hybrid DFT (HSE06) run on ordered In0.5Al0.5P (P-4m2), Pd_i (remark: a lower state may be missing; a further charge may be stable; a charge may not be stable; this method missed its lab check) finished: max. stable charge state q = 1 e, lower limit of the stable charge states = 0.00 e
DD-RSH-CAM run on luzonite Ga3AlAs4 (P-43m), Br-for-As substitution, an ordered alloy (remark: a further charge may be stable) finished: max. stable charge state q = 2 e, lower limit of the stable charge states = 0.00 e
DD-RSH-CAM run on zinc-blende CdS (F-43m), Br on S's site (remark: a further charge may be stable; this method missed its lab check) finished: max. stable charge state q = 1 e, lower limit of the stable charge states = 0.00 e
DD-RSH-CAM run on Zn4SeS3 (P-43m), Ga on Zn's site, an ordered alloy (remark: a further charge may be stable; this method missed its lab check) finished: max. stable charge state q = 1 e, lower limit of the stable charge states = -1 e
hybrid DFT (HSE06) run on bixbyite La2O3, P_La, on the 8a site with 6 O neighbours at a mean 2.45 Å (remark: a further charge may be stable) finished: max. stable charge state q = 2 e, lower limit of the stable charge states = 0.00 e
hybrid DFT (HSE06) run on ordered Hf0.5Zr0.5O2 (P-1), Cr_i, an ordered alloy (remark: a lower state may be missing; this method missed its lab check) finished: max. stable charge state q = 4 e, lower limit of the stable charge states = -1 e
DD-RSH-CAM run on Mg3CdTe4 (P-43m), Ir on Cd's site, an ordered alloy (remark: a charge may not be stable) finished: max. stable charge state q = 2 e
hybrid DFT (HSE06) run on Si2CN4 (Aea2), Re_Si finished: max. stable charge state q = 2 e
hybrid DFT (HSE06) run on ordered Mg0.5Zn0.5Se (P-4m2), Sb_Mg, an ordered alloy (remark: a charge may not be stable) finished: max. stable charge state q = 3 e
DD-RSH-CAM run on Aurivillius-phase SrBi2Ta2O9 (Cmc21), Pt on Sr's site (remark: a further charge may be stable) finished: max. stable charge state q = 2 e, lower limit of the stable charge states = -2 e
r²SCAN with HSE06 band edges run on ordered Mg0.125Zn0.875Se (F-43m), Sb_Mg, an ordered alloy finished: max. stable charge state q = 2 e, lower limit of the stable charge states = 0.00 e
DD-RSH-CAM run on zinc telluride ZnTe (F-43m), Sr_Zn (remark: a further charge may be stable) finished: max. stable charge state q = 2 e, lower limit of the stable charge states = 0.00 e